DFT results

## Mg1 O2 V1 [I4_1/amd]
PBEsol+U results
highest spin moment of any atom: 2.645 Bohr magnetons

## Co1 Fe1 Pd2(1 0 0) slab [I4/mmm], 7.5 Å thick film
HSE06 results
remark: doubtful: the result may have an error that comes from the set-up or the analysis
highest spin moment of any atom: 3.491 Bohr magnetons

## As1 In2 P1 [Pmm2], neutral Vac_In defect (site 3 of 5), 32-atom supercell
r²SCAN+D4 results
highest spin moment of any atom: 0.304 Bohr magnetons

## Cs2 F4 V1(1 0 0) slab [I4/mmm], 8.5 Å thick film
PBEsol results
remark: not the ground state
highest spin moment of any atom: 2.322 Bohr magnetons